{"formula": "Ca2Rh3Si", "sg": "R-3m", "case": "(10-11) surface", "xc": "r2SCAN", "remark": "on (10−11), next to Ca and Rh", "r2SCAN activation energy for N2 dissociation from the gas phase [eV]": 1.13, "dissociation barrier of adsorbed N2 (r2SCAN) [eV]": 2.41, "energy of the N2 dissociation transition state with the r2SCAN functional [eV]": 1.130, "EFS(N2 dissociation, adjacent fragments, r²SCAN) [eV]": 0.68}
{"formula": "Nb3B2", "sg": "P4/mbm", "case": "(201) surface", "xc": "r2SCAN", "remark": "on (201), with the saddle 0.80 eV below the gas", "r2SCAN activation energy for N2 dissociation from the gas phase [eV]": 0.00}
{"formula": "Hf2Zr2O(100) slab", "sg": "No. 123", "xc": "r2SCAN", "remark": "on the HfZr side of (100), with the saddle 3.29 eV below the gas", "r2SCAN activation energy for N2 dissociation from the gas phase [eV]": 0.00}
{"formula": "Pr3InO(100) slab", "sg": "No. 221", "xc": "r2SCAN", "remark": "on the Pr2O side of (100), with the saddle 1.01 eV below the gas", "r2SCAN activation energy for N2 dissociation from the gas phase [eV]": 0.00}
{"formula": "η2-CuAl(010) slab", "xc": "r2SCAN", "remark": "on (010), nearest to Al", "r2SCAN activation energy for N2 dissociation from the gas phase [eV]": 1.06, "EFS(N2 dissociation, adjacent fragments, r²SCAN) [eV]": -0.71}
{"formula": "Ti5Al11", "sg": "I-4m2", "case": "(118) surface", "xc": "r2SCAN", "remark": "on (118), with the saddle 0.84 eV below the gas", "r2SCAN activation energy for N2 dissociation from the gas phase [eV]": 0.00}
{"formula": "GaHf3N2", "sg": "P63/mmc", "case": "(10-10) surface", "xc": "r2SCAN", "remark": "on (10−10), next to Ga and Hf", "r2SCAN activation energy for N2 dissociation from the gas phase [eV]": 0.72, "EFS(N2 dissociation, adjacent fragments, r²SCAN) [eV]": -2.87}
{"formula": "La6Fe9Al5(001) slab", "sg": "No. 140", "xc": "r2SCAN", "remark": "on (001), with the saddle 2.53 eV below the gas", "r2SCAN activation energy for N2 dissociation from the gas phase [eV]": 0.00}
{"formula": "Nb7Rh", "sg": "R-3m", "case": "(01-12) surface", "xc": "r2SCAN", "remark": "on (01−12), with the saddle 2.37 eV below the gas", "r2SCAN activation energy for N2 dissociation from the gas phase [eV]": 0.00}
{"formula": "Gd2HfB4(001) slab", "sg": "No. 12", "xc": "r2SCAN", "remark": "on (001), next to Gd", "r2SCAN activation energy for N2 dissociation from the gas phase [eV]": 0.01, "dissociation barrier of adsorbed N2 (r2SCAN) [eV]": 1.59, "energy of the N2 dissociation transition state with the r2SCAN functional [eV]": 0.007, "EFS(N2 dissociation, adjacent fragments, r²SCAN) [eV]": -2.71}
{"formula": "Y6In3O(001) slab", "sg": "No. 36", "xc": "r2SCAN", "remark": "on the In side of (001)", "r2SCAN activation energy for N2 dissociation from the gas phase [eV]": 0.00}
{"formula": "Fe3GaAl2(001) slab", "sg": "No. 47", "xc": "r2SCAN", "remark": "on (001), next to Fe", "r2SCAN activation energy for N2 dissociation from the gas phase [eV]": 0.65, "dissociation barrier of adsorbed N2 (r2SCAN) [eV]": 1.02, "energy of the N2 dissociation transition state with the r2SCAN functional [eV]": 0.651, "EFS(N2 dissociation, adjacent fragments, r²SCAN) [eV]": -0.52}
{"formula": "Hf2TaSi2(211) slab", "sg": "No. 127", "xc": "r2SCAN", "remark": "on (211), with the saddle 1.40 eV below the gas", "r2SCAN activation energy for N2 dissociation from the gas phase [eV]": 0.00}
{"formula": "Co2NbGa(111) slab", "sg": "No. 123", "xc": "r2SCAN", "remark": "on (111), next to Co, Ga and Nb", "r2SCAN activation energy for N2 dissociation from the gas phase [eV]": 0.32, "dissociation barrier of adsorbed N2 (r2SCAN) [eV]": 1.00, "energy of the N2 dissociation transition state with the r2SCAN functional [eV]": 0.323, "EFS(N2 dissociation, adjacent fragments, r²SCAN) [eV]": -1.21}
{"formula": "GdNiGa3Ge(116) slab", "sg": "No. 139", "xc": "r2SCAN", "remark": "on (116), next to Ga and Gd", "r2SCAN activation energy for N2 dissociation from the gas phase [eV]": 1.03, "EFS(N2 dissociation, adjacent fragments, r²SCAN) [eV]": -0.67}
{"formula": "Y2Ge(0001) slab", "sg": "No. 189", "xc": "r2SCAN", "remark": "on the Y3Ge side of (0001), with the saddle 1.86 eV below the gas", "r2SCAN activation energy for N2 dissociation from the gas phase [eV]": 0.00}
{"formula": "Hf4O(001) slab", "sg": "No. 64", "xc": "r2SCAN", "remark": "on (001), with the saddle 3.34 eV below the gas", "r2SCAN activation energy for N2 dissociation from the gas phase [eV]": 0.00}
{"formula": "BaSi (barium monosilicide)", "sg": "No. 63", "case": "(010) surface", "xc": "r2SCAN", "remark": "on (010), next to Ba and Si", "r2SCAN activation energy for N2 dissociation from the gas phase [eV]": 0.77, "EFS(N2 dissociation, adjacent fragments, r²SCAN) [eV]": -1.93}
{"formula": "Ru5Ir4", "sg": "I4/mmm", "case": "(301) surface", "xc": "r2SCAN", "remark": "on (301), next to Ir and Ru", "r2SCAN activation energy for N2 dissociation from the gas phase [eV]": 0.85, "dissociation barrier of adsorbed N2 (r2SCAN) [eV]": 1.51, "energy of the N2 dissociation transition state with the r2SCAN functional [eV]": 0.85, "EFS(N2 dissociation, adjacent fragments, r²SCAN) [eV]": -1.77}
{"formula": "C40 tantalum digermanide(11-21) slab", "xc": "r2SCAN", "remark": "on (11−21), next to Ge and Ta", "r2SCAN activation energy for N2 dissociation from the gas phase [eV]": 0.57, "dissociation barrier of adsorbed N2 (r2SCAN) [eV]": 1.55, "energy of the N2 dissociation transition state with the r2SCAN functional [eV]": 0.575, "EFS(N2 dissociation, adjacent fragments, r²SCAN) [eV]": -1.63}
{"formula": "Mo3FeB3(130) slab", "sg": "No. 63", "xc": "r2SCAN", "remark": "on (130), nearest to Fe", "r2SCAN activation energy for N2 dissociation from the gas phase [eV]": 0.10}
{"formula": "FeCo6(0001) slab", "sg": "No. 148", "xc": "r2SCAN", "remark": "on (0001), next to Co", "r2SCAN activation energy for N2 dissociation from the gas phase [eV]": 1.34, "dissociation barrier of adsorbed N2 (r2SCAN) [eV]": 1.69, "energy of the N2 dissociation transition state with the r2SCAN functional [eV]": 1.335}
{"formula": "Y4AlSe3(100) slab", "sg": "No. 221", "xc": "r2SCAN", "remark": "on the Y2AlSe side of (100), next to Y", "r2SCAN activation energy for N2 dissociation from the gas phase [eV]": 0.05}